Computed values

With SCAN, we obtain for zinc-blende ZnS [F-43m, #216] (remark: doubtful: it includes the strain energy of another functional's geometry) a formation enthalpy of -0.98 eV/atom. Experimentally, ZnS (F-43m) has a formation enthalpy of -205.98 kJ/mol (298 K, more stable of two crystalline forms).
With PET-OMat-S (machine-learned potential), we obtain for tetragonal Ga2CoMn [P4/mmm, #123] a formation enthalpy of -0.20 eV/atom.
Calculations on monoclinic NbZr2Hf2N5 [Cm, #8] with PET-OMat-S (machine-learned potential) yield a formation enthalpy of -1.66 eV/atom.
With PET-OMAD-S (machine-learned potential), we obtain for tetragonal PbPtSeTe [P4/mmm, #123] a formation enthalpy of -0.07 eV/atom.
With PBE, we obtain for rhombohedral Sn3HgS4 [R-3m, #166] a formation enthalpy of -0.29 eV/atom.
With LDA, we obtain for InGaAlP3 [Cm] (remark: doubtful: it includes the strain energy of another functional's geometry) a formation enthalpy of -0.38 eV/atom.
Calculations on tetragonal NbZrHf2Se8 [P-4m2, #115] with PBEsol yield a formation enthalpy of -0.88 eV/atom.
Calculations on hexagonal CoP [P-6m2, #187] with LAK (remark: doubtful: it includes the strain energy of another functional's geometry) yield a formation enthalpy of 0.00 eV/atom. In the lab, CoP (Pnma) shows a formation enthalpy of -35 kcal/mol, or -0.759 eV/atom (298 K).